CuPd2Sc3 in #123, (110)-oriented surface, 6.9 Å film | HSE | theoretical Eg: 0.00 eV
Ba2LaO3RuS3 in #42 | HSE | theoretical Eg: 0.73 eV
La3CuO6 in P2/m, (110) surface, 9.5 Å film | LDA | theoretical Eg: 0.69 eV
ordered W0.25Mo0.75SeTe in #8, nanosheet, 2 layers | HSEsol | theoretical Eg: 1.27 eV
BeS2Zn in #122 | HSE | theoretical Eg: 4.15 eV
Cu2Hf3PtZn3 in #189, (10-10)-oriented surface, 11.8 Å film | HSE | theoretical Eg: 0.00 eV
ordered Sn0.5Ge0.5Te in #43, (100)-oriented surface, 19.4 Å film | HSE | theoretical Eg: 0.56 eV
BPd2 in #58, (010)-oriented surface, 7.6 Å film | HSEsol | theoretical Eg: 0.00 eV
TiTa2Ru4Al in P4/mmm, (110) surface, 6.6 Å film | HSE | theoretical Eg: 0.00 eV
BiCdCl6K in #149, (11-20)-oriented surface, 6.9 Å film | AM05 | theoretical Eg: 3.41 eV
ZrPdSn in Pnma | HSE12s | theoretical Eg: 0.00 eV
NbSbTi2, (110)-cut slab, about 10 Å thick (on the ordered crystal's own axes), with As for the outermost Sb | r²SCAN | theoretical Eg: 0.00 eV
Al3CoCu2LiScZr in #6 | HSE | theoretical Eg: 0.00 eV
β-MoGe2 in I4/mmm, (100) surface, 6.6 Å film | HSE | theoretical Eg: 0.00 eV [expt.: bulk MoGe2 (phase not stated): band gap 0 eV (metallic, no gap)]
Pd3Au2In2Sn in R3m | HSE | theoretical Eg: 0.00 eV
O5RbSr2Ta in #71 | EV93 | theoretical Eg: 3.71 eV
ordered CsPbI1.75Cl1.25 in #6 | AM05 | theoretical Eg: 2.51 eV
HfNbSn in #139, (100)-oriented surface, 4.0 Å film | HSE | theoretical Eg: 0.00 eV
Ba2H6Os in #225, (111)-oriented surface, 13.8 Å film | HSE | theoretical Eg: 2.46 eV
AgS2Y in #5, (100)-oriented surface, 10.0 Å film | HISS | theoretical Eg: 3.23 eV
GaSn2Zr5 in #140 | r²SCAN | theoretical Eg: 0.00 eV
Nb4SnC2P in P-6m2, (11-20) surface, 8.1 Å film | GGA-PBEsol | theoretical Eg: 0.00 eV
In3NiPd in #164, (10-10)-oriented surface, 15.4 Å film | HSEsol | theoretical Eg: 0.00 eV
YPo in Fm-3m, (001) surface, 9.4 Å film | LDA | theoretical Eg: 0.00 eV